Calculated properties

At the r2SCAN+rVV10 level, K$_3$YbAt$_6$ (space group C2, #5) shows a mean Bader basin volume V$_{Bader}$ of K of 23.0 Å^3, a mean Bader basin volume V$_{Bader}$ of Yb of 17.3 Å^3 and a mean Bader basin volume V$_{Bader}$ of At of 63.1 Å^3. According to DFT-r2SCAN, TiTa$_{14}$Ru (space group Cmmm, #65) has a mean Bader basin volume V$_{Bader}$ of Ti of 11.0 Å^3, a mean Bader basin volume V$_{Bader}$ of Ta of 17.9 Å^3 and a mean Bader basin volume V$_{Bader}$ of Ru of 21.0 Å^3. According to DFT-r2SCAN, BaCaSn (space group P-62m, #189) has a mean Bader basin volume V$_{Bader}$ of Ba of 32.8 Å^3, a mean Bader basin volume V$_{Bader}$ of Ca of 18.7 Å^3 and a mean Bader basin volume V$_{Bader}$ of Sn of 63.4 Å^3. At the DFT-r2SCAN level, MnNiP$_4$ (space group P2/m, #10) shows a mean Bader basin volume V$_{Bader}$ of Mn of 9.3 Å^3, a mean Bader basin volume V$_{Bader}$ of Ni of 10.2 Å^3 and a mean Bader basin volume V$_{Bader}$ of P of 14.8 Å^3. According to DFT-r2SCAN, ThPt$_2$B$_2$C (space group I4/mmm, #139) has a mean Bader basin volume V$_{Bader}$ of Th of 19.5 Å^3, a mean Bader basin volume V$_{Bader}$ of Pt of 18.0 Å^3, a mean Bader basin volume V$_{Bader}$ of B of 5.2 Å^3 and a mean Bader basin volume V$_{Bader}$ of C of 14.1 Å^3. According to r2SCAN+U, RaSrCu$_2$O$_4$ (space group P4/mmm, #123) has a mean Bader basin volume V$_{Bader}$ of Ra of 25.7 Å^3, a mean Bader basin volume V$_{Bader}$ of Sr of 15.3 Å^3, a mean Bader basin volume V$_{Bader}$ of Cu of 12.4 Å^3 and a mean Bader basin volume V$_{Bader}$ of O of 12.8 Å^3. At the DFT-r2SCAN level, Li2AgGeF8 (space group Cmmm) shows a mean Bader basin volume V$_{Bader}$ of Li of 3.2 Å^3, a mean Bader basin volume V$_{Bader}$ of Ag of 15.3 Å^3, a mean Bader basin volume V$_{Bader}$ of Ge of 5.4 Å^3 and a mean Bader basin volume V$_{Bader}$ of F of 13.7 Å^3. According to DFT-r2SCAN, Y$_3$Mg$_2$Pd$_4$ (space group C2/m, #12) has a mean Bader basin volume V$_{Bader}$ of Y of 17.0 Å^3, a mean Bader basin volume V$_{Bader}$ of Mg of 7.3 Å^3 and a mean Bader basin volume V$_{Bader}$ of Pd of 31.4 Å^3. According to DFT-r2SCAN, Y$_2$Co$_2$SnC (space group Immm, #71) has a mean Bader basin volume V$_{Bader}$ of Y of 16.1 Å^3, a mean Bader basin volume V$_{Bader}$ of Co of 17.9 Å^3, a mean Bader basin volume V$_{Bader}$ of Sn of 26.6 Å^3 and a mean Bader basin volume V$_{Bader}$ of C of 14.1 Å^3. According to r2SCAN+rVV10, CdIn$_2$Te$_3$Se (space group P1, #1) has a mean Bader basin volume V$_{Bader}$ of Cd of 23.8 Å^3, a mean Bader basin volume V$_{Bader}$ of In of 23.7 Å^3, a mean Bader basin volume V$_{Bader}$ of Te of 42.8 Å^3 and a mean Bader basin volume V$_{Bader}$ of Se of 35.9 Å^3. At the DFT-r2SCAN level, Ca$_3$Zn$_2$Si$_3$ (space group Cmcm, #63) shows a mean Bader basin volume V$_{Bader}$ of Ca of 14.6 Å^3, a mean Bader basin volume V$_{Bader}$ of Zn of 20.8 Å^3 and a mean Bader basin volume V$_{Bader}$ of Si of 29.7 Å^3. According to DFT-r2SCAN, NpNiSn (space group Pnma, #62) has a mean Bader basin volume V$_{Bader}$ of Np of 22.6 Å^3, a mean Bader basin volume V$_{Bader}$ of Ni of 16.6 Å^3 and a mean Bader basin volume V$_{Bader}$ of Sn of 23.4 Å^3. At the r2SCAN+rVV10 level, TlGaBr$_3$ (space group P2$_1$/c, #14) shows a mean Bader basin volume V$_{Bader}$ of Tl of 31.5 Å^3, a mean Bader basin volume V$_{Bader}$ of Ga of 15.7 Å^3 and a mean Bader basin volume V$_{Bader}$ of Br of 38.5 Å^3. At the DFT-r2SCAN level, Ba$_4$Pt$_2$Au (space group I-42d, #122) shows a mean Bader basin volume V$_{Bader}$ of Ba of 28.7 Å^3, a mean Bader basin volume V$_{Bader}$ of Pt of 40.0 Å^3 and a mean Bader basin volume V$_{Bader}$ of Au of 40.0 Å^3. According to DFT-r2SCAN, Ba$_2$Ca$_2$Mg (space group I4/mmm, #139) has a mean Bader basin volume V$_{Bader}$ of Ba of 40.4 Å^3, a mean Bader basin volume V$_{Bader}$ of Ca of 50.4 Å^3 and a mean Bader basin volume V$_{Bader}$ of Mg of 51.2 Å^3. At the r2SCAN+U+rVV10 level, W2OF8 (space group P2/c) shows a mean Bader basin volume V$_{Bader}$ of W of 10.0 Å^3, a mean Bader basin volume V$_{Bader}$ of O of 14.0 Å^3 and a mean Bader basin volume V$_{Bader}$ of F of 14.5 Å^3. According to r2SCAN+U, CaCrO(AsO4) (space group C2/c) has a mean Bader basin volume V$_{Bader}$ of Ca of 11.9 Å^3, a mean Bader basin volume V$_{Bader}$ of Cr of 7.8 Å^3, a mean Bader basin volume V$_{Bader}$ of As of 7.5 Å^3 and a mean Bader basin volume V$_{Bader}$ of O of 13.6 Å^3. At the DFT-r2SCAN level, Fe$_3$Ni$_3$Si$_2$ (space group Pmmm, #47) shows a mean Bader basin volume V$_{Bader}$ of Fe of 10.3 Å^3, a mean Bader basin volume V$_{Bader}$ of Ni of 11.0 Å^3 and a mean Bader basin volume V$_{Bader}$ of Si of 12.1 Å^3. At the r2SCAN+rVV10 level, K2N3 (space group Fdd2) shows a mean Bader basin volume V$_{Bader}$ of K of 52.4 Å^3 and a mean Bader basin volume V$_{Bader}$ of N of 18.9 Å^3. According to r2SCAN+rVV10, CaSn$_2$N$_2$ (space group R-3m, #166) has a mean Bader basin volume V$_{Bader}$ of Ca of 11.5 Å^3, a mean Bader basin volume V$_{Bader}$ of Sn of 25.0 Å^3 and a mean Bader basin volume V$_{Bader}$ of N of 14.9 Å^3. According to r2SCAN+rVV10, KLiTiSe3 (space group C2/c) has a mean Bader basin volume V$_{Bader}$ of K of 21.6 Å^3, a mean Bader basin volume V$_{Bader}$ of Li of 3.8 Å^3, a mean Bader basin volume V$_{Bader}$ of Ti of 10.4 Å^3 and a mean Bader basin volume V$_{Bader}$ of Se of 37.8 Å^3. At the DFT-r2SCAN level, Ge$_2$O$_3$F$_2$ (space group P-1, #2) shows a mean Bader basin volume V$_{Bader}$ of Ge of 6.0 Å^3, a mean Bader basin volume V$_{Bader}$ of O of 11.4 Å^3 and a mean Bader basin volume V$_{Bader}$ of F of 11.1 Å^3. At the r2SCAN+U+rVV10 level, Rb$_2$MnGeBr$_6$ (space group Fm-3m, #225) shows a mean Bader basin volume V$_{Bader}$ of Rb of 30.6 Å^3, a mean Bader basin volume V$_{Bader}$ of Mn of 11.9 Å^3, a mean Bader basin volume V$_{Bader}$ of Ge of 16.5 Å^3 and a mean Bader basin volume V$_{Bader}$ of Br of 37.6 Å^3. At the DFT-r2SCAN level, CaY3Rh8 (space group R3m) shows a mean Bader basin volume V$_{Bader}$ of Ca of 12.4 Å^3, a mean Bader basin volume V$_{Bader}$ of Y of 14.7 Å^3 and a mean Bader basin volume V$_{Bader}$ of Rh of 19.3 Å^3.